Calculated properties

| Crystal | Symmetry | Case | Functional | Remark | Result |
|---|---|---|---|---|---|
| rutile SnO2 | P42/mnm | Rh on Sn's site, net spin 2 μB at charge +1 and 1 μB at charge 0 | DD-r²SCAN | - | mass-weighted displacement ΔQ between charge states +1 and 0 1.19 amu^½ Å; maximum atomic displacement between charge states +1 and 0 0.05 Å |
| β-Si3N4(0001) with surface group densities of 6.0 nm⁻² for OH and 6.0 nm⁻² for NH | - | etch step (*N)2SiF2 + HF(g) + H2O(g) → (*N)SiF3 + *NH + H2O(g) (HF breaking the Si-N back bond, with H2O as the proton's relay; once the site has reacted with 1 HF; the site also has a dative bond to *NH2), simulation box with 1.50 nm² in-plane area | RPBE//r²SCAN+rVV10 | not checked against measurements; a better way to the gas may need less; the surface is metastable, as it has a lower form | desorption energy of the gas-phase product 0.19 eV |
| gas-phase ion-pair formation e⁻ + IrCp(vtms) → Ir(vtms)⁺ (rearranged) + Cp⁻ + e⁻ | - | vtms: vinyltrimethylsilane | ωB97M-V//ωB97X-D3(BJ) | not checked against measurements | reaction threshold energy from thermochemistry at 0 K 8.49 eV |
| the reaction SiCl2N(CH3)2* → N(CH3)2* + SiCl2* on Co/Si-terminated CoSi2(110) | - | - | optB88-vdW//rev-vdW-DF2 | not checked against measurements | ΔE_rxn (species adsorbed separately) 0.01 eV |
| MgO | - | Na(Mg)–B(Mg) complex, charge -1, spin 1/2, about Cs symmetry, nucleus: O with 5 Mg at 1.95 to 2.05 Å, 2.75 Å from the atom with the most spin, mean of 2 alike | HSE06 | - | oxygen-17 hyperfine interaction tensor eigenvalue closest to zero -41.3 MHz; ¹⁷O principal hyperfine coupling constant (middle by magnitude) -41.3 MHz; ¹⁷O HFC principal value A_ii (greatest in magnitude) -55.2 MHz; core-polarisation term of the isotropic ¹⁷O HFCC 2.87 MHz |
| TiN | No. 225 | fully relaxed (111)[11-2] shear deformation | PBEsol | past the first instability in r2SCAN | true shear stress at a shear strain of 38.5% 52.3 GPa; true shear stress at a shear strain of 42% 53.2 GPa; true shear stress at a shear strain of 45.5% 53.4 GPa; true shear stress at a shear strain of 49% 52.9 GPa; true shear stress at a shear strain of 52.5% 51.7 GPa |
| gaseous Rh(allyl)(CO)3 | - | name: (allyl)tricarbonylrhodium | binary-encounter-Bethe (BEB) theory on G0W0 levels//ωB97X-D3(BJ) | not checked against measurements | σ_max (total electron-impact ionization) 23.4 Å²; E(σ_max) for electron-impact ionization 82 eV |
| monoclinic ZrO2 | No. 14 | F(i)–Cl(O) complex, minimum-energy configuration at every charge state | DD-r²SCAN | not checked against measurements | (+2/0) CTL above the VBM 1.72 eV; linear pressure coefficient of ε(+2/0) − E_VBM -34 meV/GPa; pressure coefficient of E_C − ε(+2/0) 36 meV/GPa |
| ZnSe | - | F(Se) center, off-centre F configuration with q = +1, phonon–electron scattering omitted | PBEsol (partly with r²SCAN force constants) + T-matrix and Boltzmann transport | the same calculation in r2SCAN missed its lab check on dopants that give free carriers; the defect's scattering is probably a little low; rough, as a distortion around the defect is nearly unstable | κ_ph (T = 300 K, n_def = 1 × 10¹⁷ cm⁻³) 18.1 W m-1 K-1; phonon heat conductivity for 1 × 10¹⁸ defects per cubic centimetre at room temperature 17.6 W m-1 K-1; κ_L at room temperature with 1 × 10¹⁹ defects/cm³ 14.7 W m-1 K-1; phononic thermal conductivity at room temperature with 1 × 10²⁰ defects per cubic centimeter 8.34 W m-1 K-1; κ_L at room temperature with 1 × 10²¹ defects/cm³ 3.29 W m-1 K-1 |
| loss of one H atom from adsorbed N2H4 to the Ru(0001) surface, leaving NH2NH* and H*, at a CH2CHCH2 precoverage of 2.9 per nm² | - | slab area 1.02 × 10⁻¹⁴ cm² per cell | harmonic transition-state theory on RPBE//rev-vdW-DF2 | - | log10 k_fwd (s⁻¹) at 200 °C 7.2; log10 k_fwd (s⁻¹) at 300 °C 8.3; log10 k_fwd (s⁻¹) at 400 °C 9.0; log10(k_rev/s⁻¹) at 300 °C, per site at unit coverages 1.7 |
| amorphous multicomponent oxide with In, Ga and Zn cations in a mole ratio of 1:4:1 | - | O atom (bonded to 1 In and 2 Ga; 3.43 Å from the defect) at an O vacancy holding one H (charge +1; as H on metal; the missing O was bonded to 3 Ga; nearest metals Ga at 1.8 Å, Ga at 2.0 Å, Ga at 2.5 Å, Ga at 3.4 Å and In at 3.6 Å) | LAK on r²SCAN geometries | such values missed their lab check; a learned potential made the glass | ¹⁷O NMR quadrupolar coupling parameter C_Q 3.52 MHz |
| SiC | No. 186 | 6H, uniaxial tensile stress along [2-1-10] | r2SCAN | on a k-mesh that may miss the band edges | theoretical bandgap under a tensile strain of 27.5% 0.00 eV; theoretical bandgap under a tensile strain of 30% 0.00 eV; theoretical bandgap under a tensile strain of 32.5% 0.00 eV; theoretical bandgap under a tensile strain of 35% 0.00 eV; theoretical bandgap under a tensile strain of 37.5% 0.00 eV |